We ran MACE-MPA-0 (machine-learned potential) on LiHg2TlTe2Se2 (C2) and found that its ΔHf is -0.38 eV per atom.

When CuSiP2 (P-4m2) is calculated with r2SCAN-L, the ΔHf is -0.19 eV per atom.

When Pt3In (Cmmm) is calculated with SevenNet-l3i5 (machine-learned potential), the ΔHf is -0.31 eV per atom.

When Au4Ge4Bi3Sb (P3m1) is calculated with TPSS (remark: doubtful: it includes the strain energy of another functional's geometry), the ΔHf is 0.08 eV per atom.

When Pt3Ir3GeSi2 (P-62m) is calculated with HSE06, the ΔHf is -0.38 eV per atom.

When K2CdGeS4 (I-4) is calculated with SCAN+rVV10, the ΔHf is -1.03 eV per atom.

We ran vdW-DF3-opt1 on Ir4P4TeSe3 (R3) (remark: doubtful: it includes the strain energy of another functional's geometry) and found that its ΔHf is -0.59 eV per atom.

When Ti2GaB6 (R-3m) is calculated with r2SCAN, the ΔHf is -0.51 eV per atom.

When ordered Cs0.5K1.5S (P-4m2) is calculated with GAM, the ΔHf is -0.88 eV per atom.

We ran PBEsol on TaNbAg3 (Cmcm) and found that its ΔHf is 0.23 eV per atom.

We ran RPA@r2SCAN on Ti2Nb2VFe (C2/m) and found that its ΔHf is 0.02 eV per atom.

When Mg2Zn2S3Te (P3m1) is calculated with r2SCAN+SOC (remark: doubtful: it includes the strain energy of another functional's geometry), the ΔHf is -1.09 eV per atom.

We ran r2SCAN+D3(BJ) on As2Sb2S3 (R-3m) (remark: doubtful: it relaxed to a cell whose proportions differ from the given one's by over 8%) and found that its ΔHf is -0.02 eV per atom.

When In5NP4 (R3m) is calculated with HSE06, the ΔHf is -0.13 eV per atom.

When NiAl5 (I4/mcm) is calculated with r2SCAN, the ΔHf is -0.25 eV per atom.

When AgCuTlInS4 (I-4) is calculated with WC (remark: doubtful: it includes the strain energy of another functional's geometry), the ΔHf is -0.33 eV per atom.

When ordered InAs0.8Sb0.2 (I-4) is calculated with LDA (remark: doubtful: it includes the strain energy of another functional's geometry), the ΔHf is -0.17 eV per atom.

When CsNa2RhCl6 (R-3) is calculated with PBEsol, the ΔHf is -1.45 eV per atom.

We ran r2SCAN on Y2PtCu (Amm2) and found that its ΔHf is -0.85 eV per atom.

We ran vdW-DF3-opt2 on RuAsTe (P21/c) (remark: doubtful: it includes the strain energy of another functional's geometry) and found that its ΔHf is -0.39 eV per atom.

When GaO (P63mc) is calculated with RPA@r2SCAN, the ΔHf is -1.08 eV per atom.

We ran r2SCAN on RbInBr3 (Imm2) and found that its ΔHf is -1.50 eV per atom.

When YVO4 (P2/c) is calculated with r2SCAN, the ΔHf is -3.26 eV per atom.

When Sc2Pd2AgAu (Amm2) is calculated with r2SCAN+SOC, the ΔHf is -0.76 eV per atom.

When La2CCl2 (P-3m1) is calculated with r2SCAN+D3(BJ), the ΔHf is -1.70 eV per atom.

We ran LDA on B5N3As2 (Imm2) and found that its ΔHf is -0.41 eV per atom.

When Mg2CdZnSe4 (R3m) is calculated with HSE06, the ΔHf is -1.10 eV per atom.

We ran LDA on In2Al3GaP6 (P1) (remark: doubtful: it includes the strain energy of another functional's geometry) and found that its ΔHf is -0.44 eV per atom.

We ran r2SCAN on CrNi3S4 (P-43m) and found that its ΔHf is -0.59 eV per atom.

We ran r2SCAN+SOC on Ga4NP2As (R3m) and found that its ΔHf is -0.32 eV per atom.

When La3AgN3 (P4/mmm) is calculated with r2SCAN+SOC, the ΔHf is -1.22 eV per atom.

When WV2C2 (R-3m) is calculated with r2SCAN+SOC, the ΔHf is -0.32 eV per atom.